{"formula": "amorphous InGaZnO₄ cooled from the melt at 270 K/ps", "case": "Zn atom (bonded to 5 O; to 4 O without the defect; 2.40 Å from the defect) at interstitial H (charge -1; as a hydroxyl; nearest metals Zn at 2.4 Å, Zn at 2.5 Å, In at 2.7 Å, In at 2.8 Å and Ga at 3.2 Å)", "xc": "HSE06 on r²SCAN geometries", "remark": "such values missed their lab check; a learned potential made the glass; metals trap two of the electrons, and in HSE06 such forms are almost never as stable as charge +1", "quadrupole coupling C_Q of ⁶⁷Zn [MHz]": 19.3}
{"formula": "the gas-phase ion-pair formation e⁻ + AlH2(OEt) → AlH(OEt)⁺ + H⁻ + e⁻", "xc": "PBE0-D3(BJ)//ωB97X-D3(BJ)", "remark": "not checked against measurements", "thermochemical threshold energy at 0 K [eV]": 9.65}
{"formula": "gaseous MoH(CH2CHCH2)CpI(CO)", "xc": "ωB97X-D3(BJ)", "dipole moment [D]": 6.07}
{"formula": "tungsten", "sg": "Im3̄m", "case": "under hydrostatic tension", "xc": "DFT (PBEsol)", "remark": "not checked against measurements; in r2SCAN an instability sets in before the peak", "ideal hydrostatic tensile strength (first peak of the true stress) [GPa]": 54.2, "engineering mean linear strain at the peak stress [%]": 16}